[hybrid DFT (HSE06)] o-hafnium dioxide in Pca21, F_O-Si_Hf, charge 0, spin 1/2, on the O site with 3 Hf at a mean 2.10 Å, about C1 symmetry, nucleus: O with 1 Si at 1.70 Å and 2 Hf at 2.10 to 2.23 Å, 1.7 Å from the atom with the most spin (remark: this charge is never the stable one; the electron may be partly the host's own): smallest-magnitude principal value of the ¹⁷O hyperfine tensor = -34.6 MHz, ¹⁷O principal hyperfine coupling constant (middle by magnitude) = -34.8 MHz, oxygen-17 hyperfine interaction tensor eigenvalue farthest from zero = -53.4 MHz, core contribution to the ¹⁷O Fermi contact term = 4.13 MHz
[hybrid DFT (HSE06)] HfSiO4 in I41/amd, vacancy of Si, charge +2, spin 2, about Cs symmetry, nucleus: O with 1 O at 1.32 Å and 1 Hf at 2.27 Å, 6.44 Å from the atom with the most spin (remark: a lower, rearranged state exists; the state is in doubt): smallest-magnitude principal value of the ¹⁷O hyperfine tensor = 9.83 MHz, ¹⁷O principal hyperfine coupling constant (middle by magnitude) = 11.9 MHz, oxygen-17 hyperfine interaction tensor eigenvalue farthest from zero = -60.4 MHz, core contribution to the ¹⁷O Fermi contact term = 19.9 MHz
[hybrid DFT (HSE06)] α-Al2O3 in R-3c, interstitial W, charge +2, spin 1, about S6 symmetry, nucleus: O with 4 Al at 1.86 to 1.97 Å, 4.26 Å from the atom with the most spin, mean of 6 alike: smallest-magnitude principal value of the ¹⁷O hyperfine tensor = -0.34 MHz, ¹⁷O principal hyperfine coupling constant (middle by magnitude) = -0.40 MHz, oxygen-17 hyperfine interaction tensor eigenvalue farthest from zero = -1.08 MHz, core contribution to the ¹⁷O Fermi contact term = 0.09 MHz
[hybrid DFT (HSE06)] HfZrO4 in Pc, N on O's site next to Sr on Hf's site, polar orthorhombic phase, Hf and Zr in alternate (001) planes, charge 0, spin 1/2, on the O site with 2 Hf and 1 Zr at a mean 2.11 Å, about C1 symmetry, nucleus: O with 2 Hf at 1.99 to 2.18 Å and 1 Zr at 2.12 Å, 2.72 Å from the atom with the most spin: smallest-magnitude principal value of the ¹⁷O hyperfine tensor = -3.43 MHz, ¹⁷O principal hyperfine coupling constant (middle by magnitude) = -3.53 MHz, oxygen-17 hyperfine interaction tensor eigenvalue farthest from zero = -13.4 MHz, core contribution to the ¹⁷O Fermi contact term = 2.48 MHz
[hybrid DFT (HSE06)] monoclinic zirconium oxide in P21/c, La_Zr-Y_Zr, charge -1, spin 1/2, about C1 symmetry, nucleus: O with 1 Zr at 2.08 Å, 1 O at 2.14 Å, 1 Y at 2.17 Å and 1 La at 2.31 Å, with the most spin (remark: this charge is never the stable one): smallest-magnitude principal value of the ¹⁷O hyperfine tensor = 32.8 MHz, ¹⁷O principal hyperfine coupling constant (middle by magnitude) = 34.0 MHz, oxygen-17 hyperfine interaction tensor eigenvalue farthest from zero = -230 MHz, core contribution to the ¹⁷O Fermi contact term = 75.7 MHz
[hybrid DFT (HSE06)] quartz-type germanium oxide, Y_Ge center, charge +2, spin 3/2, about C1 symmetry, nucleus: O with 1 Ge at 1.82 Å and 1 Y at 2.39 Å, 2.9 Å from the atom with the most spin (remark: a lower, rearranged state exists; a state with opposed spins is lower; the ground state is unsure): smallest-magnitude principal value of the ¹⁷O hyperfine tensor = 26.4 MHz, ¹⁷O principal hyperfine coupling constant (middle by magnitude) = 27.9 MHz, oxygen-17 hyperfine interaction tensor eigenvalue farthest from zero = -107 MHz, core contribution to the ¹⁷O Fermi contact term = 38.6 MHz
[hybrid DFT (HSE06)] hexagonal lanthanum(III) oxide in P-3m1, Ge_La-Y_La, charge 0, spin 1/2, about Cs symmetry, nucleus: O with 1 Ge at 1.92 Å, 2 La at 2.47 Å and 1 Y at 2.51 Å, 1.92 Å from the atom with the most spin (remark: this charge is never the stable one): smallest-magnitude principal value of the ¹⁷O hyperfine tensor = -79.3 MHz, ¹⁷O principal hyperfine coupling constant (middle by magnitude) = -79.8 MHz, oxygen-17 hyperfine interaction tensor eigenvalue farthest from zero = -142 MHz, core contribution to the ¹⁷O Fermi contact term = 16.4 MHz
[hybrid DFT (HSE06)] zinc monoxide, Cu_Zn-Li_Zn, charge -1, spin 1/2, about Cs symmetry, nucleus: O with 3 Zn at 1.96 to 1.97 Å and 1 Cu at 2.01 Å, 2.01 Å from the atom with the most spin, mean of 2 alike: smallest-magnitude principal value of the ¹⁷O hyperfine tensor = -5.22 MHz, ¹⁷O principal hyperfine coupling constant (middle by magnitude) = -5.80 MHz, oxygen-17 hyperfine interaction tensor eigenvalue farthest from zero = -23.4 MHz, core contribution to the ¹⁷O Fermi contact term = 4.33 MHz